Crystal & Symmetry & Functional & Remark & Mixing energy relative to WAsI and WAsBr in the Pm structure [meV per atom] \\
\hline
W₄As₄I₃Br & Pm & PET-OMAD-S (machine-learned potential) & doubtful: it includes the strain energy of another functional's geometry & 0.135 \\
W2As2IBr & Pm & PET-OMAD-S (machine-learned potential) & doubtful: it includes the strain energy of another functional's geometry & 7.643 \\
W₄As₄IBr₃ & Pm & PET-OMAD-S (machine-learned potential) & doubtful: it includes the strain energy of another functional's geometry & 5.128 \\